{"compound": "stannite-type CdCu2GeTe4", "system": "Pt at the Cu position (Pt_Cu), 1 in 8", "method": "MACE-MPA-0 (machine-learned potential)", "substitution energy [eV]": 0.3}
{"compound": "Mg3Nb6O11", "space_group": "P-3m1", "system": "Ca substituting for Mg (4-fold site), 1 in 6", "method": "PET-MAD-S 1.6 (machine-learned potential)", "substitution energy [eV]": -0.5}
{"compound": "RuPt2NiAl4", "space_group": "I4/mmm", "system": "Ag substituting for Ni, 1 in 4", "method": "HSE", "substitution energy [eV]": 1.4}
{"compound": "tetradymite-type Bi2Te2Se", "space_group": "R-3m", "system": "O substituting for Se, 1 in 7", "method": "rev-vdW-DF2", "substitution energy [eV]": -0.4}
{"compound": "Pt2B", "space_group": "P63/mmc", "system": "Sb substituting for Pt, 1 in 16", "method": "HSE", "remark": "doubtful: it includes the strain energy of another functional's geometry", "substitution energy [eV]": 0.4}
{"compound": "GaTlK2F6", "space_group": "R-3", "system": "H at the F position (H_F), 1 in 18", "method": "LDA", "remark": "doubtful: it includes the strain energy of another functional's geometry", "substitution energy [eV]": 4.1}
{"compound": "La3SbO3", "space_group": "P-1", "system": "Ge at the Sb position (Ge_Sb), 1 in 4", "method": "r2SCAN+D3(BJ)", "remark": "doubtful", "substitution energy [eV]": 1.6}
{"compound": "BiRhMg2O6", "space_group": "R3", "system": "Co at the Rh position (Co_Rh), 1 in 4", "method": "HSE", "remark": "doubtful: it includes the strain energy of another functional's geometry", "substitution energy [eV]": -0.4}